In$_2$Al$_3$N$_3$P$_2$ in No. 160
functional: DFT-r2SCAN
reflectance at 589 nm: 19.50 %
589 nm refractive index: 2.577
extinction coefficient k at 589 nm: 0.099
193 nm refractive index: 2.173
extinction coefficient k at 193 nm: 2.136

FeTi$_2$Si$_2$ in No. 12, biaxial ε$_∥$ = -3%, (001) plane
functional: mBEEF
reflectance at 589 nm: 52.87 %
589 nm refractive index: 3.427
extinction coefficient k at 589 nm: 3.080
193 nm refractive index: 2.063
extinction coefficient k at 193 nm: 2.091

MgTaRh$_2$ in No. 123
functional: WC
reflectance at 589 nm: 51.68 %
589 nm refractive index: 3.184
extinction coefficient k at 589 nm: 2.975
193 nm refractive index: 1.343
extinction coefficient k at 193 nm: 2.498

TiVCr$_2$N$_4$ in No. 47, under 2 GPa
functional: DFT-PBEsol
remark: doubtful
reflectance at 589 nm: 55.94 %
589 nm refractive index: 2.190
extinction coefficient k at 589 nm: 3.115
193 nm refractive index: 2.292
extinction coefficient k at 193 nm: 1.933